crystal & symmetry & case & functional & remark & result & experimental value \\
\hline
ordered HgS$_{0.2}$Se$_{0.8}$ & #119 & - & DFT (LDA) & - & volume 27 Å^3/atom & - \\
Sr3PN & Cm & - & DFT (LDA) & doubtful: it includes the strain energy of another functional's geometry & mixing energy relative to Sr$_3$N$_2$ and Sr$_3$P$_2$ in the C2/m structure 96.17 meV per atom & - \\
Mo$_2$S$_2$SeTe & #8 & +1% biaxial strain in the (100) plane & PET-OMAD-S+D3(BJ) (machine-learned potential) & - & volume 18 Å^3/atom & - \\
BaTi$_2$N$_3$ & #71 & - & DFT (r2SCAN) & - & density 5.699 g/cm3; mean nearest-neighbour distance 2.129 Å; a 3.656 Å; b-axis lattice constant 4.222 Å; cell parameter along the c axis 10.38 Å; mean distance d$_{avg}$ of the 8 nearest atoms from the Ba site 2.869 Å & - \\
PbCdSe$_2$ & #129 & - & r²SCAN+rVV10 & - & volume 26 Å^3/atom & - \\
K5AuSb2 & R-3m & - & DFT (LDA) & - & computed E$_{gap}$ 0.6 eV & - \\
IF$_3$ & #36 & at 4 GPa & PET-MAD-S 1.6+D3(BJ) (machine-learned potential) & doubtful: this method may have relaxed the cell to another structure than the given one & lowest zone-center optical phonon frequency (negative if imaginary) 52.75 cm-1 & - \\
NbRuAl & #187 & - & hybrid DFT (HSE06) & - & density of states within about 0.2 eV of the Fermi energy 0.622 states/eV per atom; ⟨v$_F$⟩ 5.307 10⁵ m/s; C$_{11}$ 320.7 GPa; C$_{12}$ 222.0 GPa; C$_{13}$ 115.3 GPa; C$_{33}$ 324.1 GPa & - \\
InGa$_3$P$_3$Sb & #156 & at 2 GPa & DFT-PBEsol & without LO-TO splitting & highest-frequency Γ mode without LO–TO splitting 374 cm-1 & - \\
Hf$_3$SnO$_8$ & #121 & - & DD-RSH-CAM & - & computed lowest direct band-gap energy E$_{dir}$ 6.797 eV & - \\
Cd4SSeTe2 & #160 & at 3 GPa & DFT-PBEsol & - & volume 23 Å^3/atom & - \\
ordered Mg$_{0.5}$Hg$_{0.5}$Te & #122 & at 1 GPa & hybrid DFT (HSE06) & - & computed E$_{gap}$ 1.7 eV & - \\
Al$_6$BP$_7$ & #160 & - & DFT (r2SCAN) & without LO-TO splitting & highest-frequency Γ mode without LO–TO splitting 710 cm-1 & - \\
Sb$_2$S$_2$Se & #166 & - & SevenNet-0+D3(BJ) (machine-learned potential) & without LO-TO splitting & highest-frequency Γ mode without LO–TO splitting 290 cm-1 & - \\
WMoCoAl & F-43m & - & MACE-MPA-0 (machine-learned potential) & - & volume 14 Å^3/atom & - \\
Bi2O2Se & I4/mmm & +3.6% shear strain between [100] and [001] & PET-OMat-S (machine-learned potential) & - & strain energy E$_s$ 0.712 meV per atom; shearing stress 0.354 GPa & - \\
SrCa$_3$Au$_4$P$_4$ & #12 & - & DFT-PBEsol & - & heat of formation -0.9 eV per atom & - \\
B1 MgSe & - & -2% biaxial strain in the (001) plane & GW (G0W0 from LDA) & - & computed lowest direct band-gap energy E$_{dir}$ 3.661 eV & unstrained MgSe (zincblende, F-43m): band gap = 4.0 eV \\
SnSi$_2$ & #74 & at 0.5 GPa & mBEEF & - & volume 24 Å^3/atom & - \\
FeCr$_2$S$_4$ & #12 & - & hybrid DFT (HSE06) & - & computed E$_{gap}$ 0.0 eV & - \\
Sn$_2$Cd$_3$S$_2$Te$_3$ & #166 & - & DFT (r2SCAN) & doubtful: the cell's symmetry or starting geometry may have kept it from a lower structure; without LO-TO splitting & highest-frequency Γ mode without LO–TO splitting 205 cm-1 & - \\
CaCo$_2$Si$_2$N & #139 & - & hybrid DFT (HSE06) & - & density of states within about 0.2 eV of the Fermi energy 0.446 states/eV per atom; polycrystalline shear modulus in the Voigt-Reuss-Hill approximation 53.84 GPa; VRH Young's modulus 144.9 GPa; C$_{11}$ 173.0 GPa; C$_{12}$ 125.3 GPa; C$_{13}$ 147.9 GPa & - \\
WTiRh$_6$ & #187 & - & DFT (r2SCAN) & - & room-temperature resistivity 14 uOhm cm & - \\
YInS$_2$ & #160 & - & hybrid DFT (HSE06) & - & computed E$_{gap}$ 1.6 eV & - \\
MnP-type PtGe & #62 & +3% biaxial strain in the (001) plane & DFT (LDA) & - & density of states within about 0.2 eV of the Fermi energy 0.239 states/eV per atom; strain energy E$_s$ 20.03 meV per atom; average of the two in-plane principal stresses (tension taken as positive) 6.618 GPa & - \\
KCd$_2$InSe$_4$ & #121 & - & DFT (r2SCAN) & doubtful & static dielectric constant κ 10 & - \\
In$_6$P$_3$BiSb$_2$ & #156 & - & DFT (r2SCAN) & - & volume 31 Å^3/atom & - \\
ZrTiPd$_2$Cu$_2$Al$_2$ & #115 & - & DFT-PBEsol & - & room-temperature resistivity 50 uOhm cm & - \\
ordered ZnS$_{0.25}$Se$_{0.75}$ & #8 & - & DFT-PBEsol & - & computed E$_{gap}$ 1.4 eV & - \\
RhSn$_2$ & #225 & - & DFT-PBEsol & - & density of states within about 0.2 eV of the Fermi energy 0.386 states/eV per atom; ⟨v$_F$⟩ 8.418 10⁵ m/s; polycrystalline shear modulus in the Voigt-Reuss-Hill approximation 34.20 GPa; VRH Young's modulus 93.33 GPa; C$_{11}$ 164.9 GPa; C$_{12}$ 89.60 GPa & - \\
Zr$_2$AlN & #166 & - & SevenNet-0 (machine-learned potential) & - & lowest zone-center optical phonon frequency (negative if imaginary) 123.1 cm-1 & - \\
LaYInAl & Imm2 & - & r²SCAN+SOC & - & volume 27 Å^3/atom & - \\